Simulation summary

Q: What does PET-OMat-S (machine-learned potential) give for Cu₂CdTiS₄ (No. 121)?
A: The minimum optical phonon frequency ω_min at the Γ point (imaginary modes negative) is 61.40 cm-1.

Q: What does DFT-PBEsol give for Sc5InN6 (C2/m)?
A: The minimum optical phonon frequency ω_min at the Γ point (imaginary modes negative) is 123.0 cm-1.

Q: What does PET-MAD-S 1.6 (machine-learned potential) give for NbSiC₂ (No. 160)?
A: The minimum optical phonon frequency ω_min at the Γ point (imaginary modes negative) is 173.3 cm-1.

Q: What does SevenNet-0 (machine-learned potential) give for MgScGaO₄ (No. 160)?
A: The minimum optical phonon frequency ω_min at the Γ point (imaginary modes negative) is 116.0 cm-1.

Q: What does PET-MAD-S 1.6 (machine-learned potential) give for ordered CdS₀.₄Se₀.₂Te₀.₄ (No. 160)?
A: The minimum optical phonon frequency ω_min at the Γ point (imaginary modes negative) is 23.47 cm-1.

Task: estimate the MACE-MPA-0 (machine-learned potential) result for CoPd₂Ni (No. 25).
Answer: minimum optical phonon frequency ω_min at the Γ point (imaginary modes negative) 111.4 cm-1

Q: What does SevenNet-l3i5 (machine-learned potential) give for scandium aluminate (No. 12)?
A: The minimum optical phonon frequency ω_min at the Γ point (imaginary modes negative) is 110.3 cm-1.

Q: What does DFT-PBE give for HfWVC₃ (No. 156)?
A: The minimum optical phonon frequency ω_min at the Γ point (imaginary modes negative) is 94.79 cm-1.

Q: What does DFT-PBEsol give for ordered Sc₀.₅In₀.₅N (No. 156)?
A: The minimum optical phonon frequency ω_min at the Γ point (imaginary modes negative) is 121.5 cm-1 and the relative permittivity εr (electronic contribution, averaged over directions) is 6.931.

Q: What does PET-MAD-S 1.6 (machine-learned potential) give for ordered ZnSe₀.₂Te₀.₈ (No. 82)?
A: The minimum optical phonon frequency ω_min at the Γ point (imaginary modes negative) is 68.47 cm-1.

Q: What does SevenNet-0+D3(BJ) (machine-learned potential) give for ordered InSe₀.₅S₀.₅ (No. 164)?
A: The minimum optical phonon frequency ω_min at the Γ point (imaginary modes negative) is 19.54 cm-1.

Q: What does SevenNet-l3i5 (machine-learned potential) give for CrMo3C2N2 (P-6m2)?
A: The minimum optical phonon frequency ω_min at the Γ point (imaginary modes negative) is 77.39 cm-1.

Q: What does SevenNet-0 (machine-learned potential) give for ordered InP₀.₅Sb₀.₅ (No. 160)?
A: The minimum optical phonon frequency ω_min at the Γ point (imaginary modes negative) is 42.71 cm-1.

Task: estimate the EAM (force field) result for AgCuAl (No. 156).
Answer: minimum optical phonon frequency ω_min at the Γ point (imaginary modes negative) 77.65 cm-1

Q: What does SevenNet-0 (machine-learned potential) give for ordered In₀.₄Ga₀.₄Al₀.₂As (No. 160)?
A: The minimum optical phonon frequency ω_min at the Γ point (imaginary modes negative) is 30.66 cm-1.

Q: What does DFT-PBEsol give for ordered Zr₀.₂Ti₀.₈N (No. 87)?
A: The minimum optical phonon frequency ω_min at the Γ point (imaginary modes negative) is 185.9 cm-1.

Task: estimate the rigid-ion Morse (force field) result for SrCa3O4 (R-3m).
Answer: minimum optical phonon frequency ω_min at the Γ point (imaginary modes negative) 113.2 cm-1

Q: What does DFT-PBE give for CdPdO2 (Pmna)?
A: The minimum optical phonon frequency ω_min at the Γ point (imaginary modes negative) is -41.56 cm-1.

Q: What does SevenNet-l3i5 (machine-learned potential) give for LaGeSi (No. 119)?
A: The minimum optical phonon frequency ω_min at the Γ point (imaginary modes negative) is 56.07 cm-1.

Q: What does DFT (LDA) give for FePtNi2 (Pmmm)?
A: The minimum optical phonon frequency ω_min at the Γ point (imaginary modes negative) is 121.5 cm-1.

Task: estimate the SevenNet-0 (machine-learned potential) result for YScAlN3 (P3m1).
Answer: minimum optical phonon frequency ω_min at the Γ point (imaginary modes negative) 145.3 cm-1

Task: estimate the MACE-MPA-0 (machine-learned potential) result for Al3NPSb (Cm) (remark: doubtful: it relaxed to a cell whose proportions differ from the given one's by over 8%).
Answer: minimum optical phonon frequency ω_min at the Γ point (imaginary modes negative) 98.21 cm-1

Task: estimate the DFT-PBEsol result for ordered In₀.₂Al₀.₈P₀.₄As₀.₆ (No. 160).
Answer: minimum optical phonon frequency ω_min at the Γ point (imaginary modes negative) 41.48 cm-1

Task: estimate the PET-OMat-S (machine-learned potential) result for HfTiSi4 (Amm2).
Answer: minimum optical phonon frequency ω_min at the Γ point (imaginary modes negative) 141.8 cm-1

Task: estimate the PET-OMat-S (machine-learned potential) result for MnNbO₄ (No. 119) (remark: doubtful: it relaxed to a cell whose proportions differ from the given one's by over 8%).
Answer: minimum optical phonon frequency ω_min at the Γ point (imaginary modes negative) 105.1 cm-1

Q: What does PET-MAD-S 1.6 (machine-learned potential) give for β-tin nitride?
A: The minimum optical phonon frequency ω_min at the Γ point (imaginary modes negative) is 41.84 cm-1.

Q: What does DFT-PBE give for ordered InP₀.₂As₀.₈ (No. 160)?
A: The minimum optical phonon frequency ω_min at the Γ point (imaginary modes negative) is 31.19 cm-1.

Task: estimate the MACE-MPA-0+D3(BJ) (machine-learned potential) result for In2TeSe (R3m).
Answer: minimum optical phonon frequency ω_min at the Γ point (imaginary modes negative) 36.47 cm-1

Q: What does PET-OMat-S (machine-learned potential) give for RuCuAl4 (R-3m)?
A: The minimum optical phonon frequency ω_min at the Γ point (imaginary modes negative) is 88.19 cm-1.

Task: estimate the DFT-PBEsol result for ScCu₃In₂O₆ (No. 12).
Answer: minimum optical phonon frequency ω_min at the Γ point (imaginary modes negative) 58.51 cm-1

Q: What does PET-OMat-S (machine-learned potential) give for ZrTaIr₂Si₂ (No. 31)?
A: The minimum optical phonon frequency ω_min at the Γ point (imaginary modes negative) is 87.77 cm-1.

Task: estimate the PET-OMat-S (machine-learned potential) result for TiNbCN (No. 123).
Answer: minimum optical phonon frequency ω_min at the Γ point (imaginary modes negative) 215.3 cm-1